Calculations on the (001) surface of ScPt6Sb [P4/mmm] with r2SCAN+rVV10 yield an electron work function of 4.45 eV.
With r2SCAN+U, we obtain for Ba1 Ca1 F7 Fe1 [P2<sub>1</sub>/c] an enthalpy of formation of -3.60 eV atom⁻¹.
Calculations on interstitial Zn in Na2CdGe2Se6 [Cc] with r2SCAN+rVV10 yield a voltage for inserting one zinc atom of -0.04 V, a ΔV<sub>rel</sub>(Zn_i) of 11.5 Å3 and a ΔM<sub>tot</sub> of the cell on adding one Zn atom of 0.00 μ_B.
Calculations on NaIrSe2 [P-3m1] with r2SCAN+rVV10 yield an enthalpy of formation of -0.73 eV atom⁻¹.
With HSE06+D3, we obtain for Cd4 O1 S3 [Pmn2<sub>1</sub>] a V/N of 22.0 A^3/atom.
Calculations on F72 S1 Se11 [P-3] with optB86b-vdW yield an enthalpy of formation of -1.68 eV atom⁻¹.
With a fit to the RPA's screening (on r2SCAN's bands), we obtain for Ba2 Mg1 Te3 [Pnma] an inverse range of the dielectric screening of 1.15 Å⁻¹.
With HSE06, we obtain for Bi2WO6 [Aea2] a computed direct gap E<sub>g</sub>^dir of 3.26 eV and a computed E<sub>gap</sub> with SO coupling of 3.26 eV.
With r2SCANh, we obtain for Al15 Cr1 O32 Zn8 [R-3m] a computed VBM–CBM gap of 5.04 eV.
Calculations on Ca1 Ni3 Zn2 [P6/mmm] with r2SCAN yield an elongation of the equilibrium crystal shape of 1.18, a flatness of the equilibrium crystal shape of 1, an area fraction of the dominant facet family in the Wulff shape of 29 %, a mean specific surface energy of the Wulff polyhedron of 1.495 J/m2, an E<sub>f</sub> of a 5 nm nanoparticle of -0.082 eV atom⁻¹ and an equilibrium crystal shape (ECS) sphericity Ψ of 0.96.
Calculations on B2 Ca1 Ga2 O7 [Cmcm] with r2SCAN yield a bulk modulus K of 97 GPa.
With r2SCAN, we obtain for Cu3 Li1 [Cmmm] a computed VBM–CBM gap of 0.00 eV.
Calculations on Pd7Ga3 [C2/m] with r2SCAN yield an average energy of a set of vacancies of 1.06 eV.
With DD-RSH-CAM, we obtain for α-PbSnF<sub>4</sub> [P4/nmm] a computed DD-RSH-CAM band gap of 5.49 eV. Measurements on PbSnF4 (fluorite, Fm-3m) find a band gap of 3.5 eV (quenched to room temperature).
With r2SCAN, we obtain for the (20-21) surface of Zr4Al3 [P6/mmm] a surface formation energy of 1.96 J/m2.
With the study of adsorption in HSE06+D4 (starting from r2SCAN's structures), we obtain for the (010) surface of Ge4 Ta3 Y2 [Pnma] a H* adsorption energy ΔE<sub>ads</sub> (hybrid DFT, HSE06+D4) of -1.04 eV, an OH adsorption energy (HSE06+D4) of -1.941 eV and a difference in adsorption energies (H minus OH) at the HSE06-D4 level of 0.91 eV.